Calculated properties

Crystal  Symmetry  Theory  Result
W2GaCuO8  #15  DD-r²SCANH with spin-orbit coupling  calculated band gap 2.07 eV
TiAg2SbSe4  #74  r²SCAN+rVV10  ΔHf -0.50 eV/atom